First-principles data

Compound	Case	Functional	Remark	Result
amorphous InGaZnO4 quenched at 3 K/ps	O atom (bonded to 1 In and 3 Zn; 3.98 Å from the defect) at interstitial H (charge -1; as a hydroxyl; nearest metals Ga at 2.4 Å, Zn at 2.5 Å, Zn at 2.9 Å, Zn at 2.9 Å and Ga at 3.1 Å)	r2SCAN	such values missed their lab check; a learned potential made the glass; metals trap two of the electrons, and in HSE06 such forms are almost never as stable as charge +1	C_Q(¹⁷O) 2.19 MHz; EFG asymmetry parameter η 0.14
amorphous 3:1:2 indium-gallium-zinc oxide	O atom (bonded to 3 In and 1 Zn at 2.01 to 2.33 Å), quenched structure 1, no defects	HSE06 on r2SCAN geometries	such values missed their lab check; a learned potential made the glass	C_Q(¹⁷O) 4.09 MHz
amorphous In-Ga oxide (In:Ga = 3:1)	O atom (bonded to 2 In and 1 Ga; 3.45 Å from the defect) at interstitial H (charge +1; as a hydroxyl; nearest metals Ga at 2.5 Å, In at 2.7 Å, Ga at 2.9 Å, Ga at 3.2 Å and In at 3.2 Å)	HSE06 on r2SCAN geometries	such values missed their lab check; a learned potential made the glass	C_Q(¹⁷O) 6.08 MHz
amorphous In-Ga-Zn oxide (In:Ga:Zn = 1:3:2)	O atom (bonded to 2 Ga and 2 Zn; 2.75 Å from the defect) at an O vacancy (charge +2; the missing O was bonded to 1 In and 2 Ga; nearest metals Ga at 2.3 Å, In at 2.3 Å, Ga at 2.8 Å, Ga at 3.2 Å and Ga at 3.2 Å)	r2SCAN	such values missed their lab check; a learned potential made the glass	C_Q(¹⁷O) -2.46 MHz; EFG asymmetry parameter η 0.57